DFT results

Formula & Space group & Case & Theory & Result & expt. \\
\hline
RhPt$_2$Zn & Cmmm & - & r2SCAN & a 5.515 Å; cell parameter along the b axis 7.595 Å; c-axis length 2.742 Å; volumetric mass density 16.15 g/cc; average nearest-neighbor distance 2.718 Å; minimum first-shell distance around Zn 2.718 Å & - \\
lead(II) oxide & Pnma & -2% biaxial strain in the (100) plane & r2SCAN+rVV10 & a 12.23 Å; cell parameter along the b axis 3.425 Å; c-axis length 3.495 Å; volumetric mass density 10.13 g/cc; average nearest-neighbor distance 2.222 Å; minimum first-shell distance around Pb 2.222 Å & unstrained PbO (litharge, tetragonal, P4/nmm): density = 9.334 g/cm³ (X-ray) \\